Computed values

DFT-r2SCAN gives Ba3 O9 Sc1 Zr2 [P-3m1, No. 164] a mean Bader basin volume V_Bader of Ba of 22.7 Å3, a mean Bader basin volume V_Bader of Sc of 8.2 Å3, a mean Bader basin volume V_Bader of Zr of 9.8 Å3 and a mean Bader basin volume V_Bader of O of 14.1 Å3. DFT-r2SCAN gives Ba7Ca3 [Amm2] a mean Bader basin volume V_Bader of Ba of 56.1 Å3 and a mean Bader basin volume V_Bader of Ca of 65.4 Å3. DFT-r2SCAN predicts that CdSnGeAsP [P1] has an interband absorption edge of 0.63 eV, an absorptance averaged over the solar spectrum in the opaque limit of 56 %, a daylight transmittance of a 10 nm film of 26 %, a hyperbolic spectral bandwidth Δ(ħω) of 0.00 eV and a mean imaginary dielectric constant ε₂ due to interband transitions at wavelengths of 800 to 2500 nm of 4.9. r²SCAN+rVV10 gives RbInTe2 [I4/mcm] a magnitude of the In quadrupole coupling constant of 51.7 MHz, a highest-frequency In NQR line of 8.62 MHz, a tellurium electric field gradient (Vzz) of -38.0 ×10²¹ V/m² and an asymmetry parameter η of the Te EFG tensor of 0.42.